Task: estimate the HSE06 result for the (010) surface of Mg3Ag3Zn2 [Immm] (11.2 Å film) (remark: doubtful: it includes the strain energy of another functional's geometry).
Answer: surface energy 0.82 J/m2

Task: estimate the HSE06 result for Li substituting for Zn (site 2 of 3) in Ca2Pt3PdZn4 [P-4m2] (1 in 16).
Answer: density of states within about 0.4 eV of the Fermi level 0.252 states/eV per atom

Task: estimate the HISS+SOC result for the (100) facet of Tl₂HgSnTe₄ [I-42m, no. 121] (film 12.6 angstroms in thickness).
Answer: ionization energy 5.71 eV

Q: What does BEEF-vdW give for the (100) facet of ordered Hg₀.₄Zn₀.₆S [Imm2, no. 44] (film 7.8 angstroms in thickness) (remark: doubtful: it includes the strain energy of another functional's geometry)?
A: The surface energy is 0.32 J/m2.

Q: What does rSCAN give for the (11-20) surface of B2PSb [R3m] (5.2 Å film) (remark: doubtful)?
A: The work function is 5.57 eV.

Task: estimate the rVV10 result for Sc₂Se₂Te [Cm, no. 8].
Answer: volume 26.3 Å³/atom

Q: What does AM05 give for Co-site Au in A15 V₃Co (site fraction 1/8) (remark: doubtful: it includes the strain energy of another functional's geometry)?
A: The substitution energy is 0.73 eV.

Task: estimate the HSE12 result for a nanosheet of Ti₂PdS₆ [P-1, no. 2] (1 monolayer).
Answer: calculated smallest direct gap 1.641 eV